Computed values

Formula, Theory, Remark, "Burial energy per atom of the first monolayer, below the substrate's top layer [eV]"
pseudomorphic Cu on Ni(110), rev-vdW-DF2, the same calculation in r2SCAN+rVV10 missed its lab check on wetting; the program warned about an electronic state, 0.42
pseudomorphic V on Ru(0001), rev-vdW-DF2, the same calculation in r2SCAN+rVV10 missed its lab check on wetting; a layer relaxed to another structure in this method, -0.52
pseudomorphic Os on Pd(100), RPBE, the same calculation in r2SCAN+rVV10 missed its lab check on wetting; the slab's magnetism may be an artefact, -1.05
pseudomorphic Mo on Pd(110), RPBE, the same calculation in r2SCAN+rVV10 missed its lab check on wetting; the slab's magnetism may be an artefact, -0.99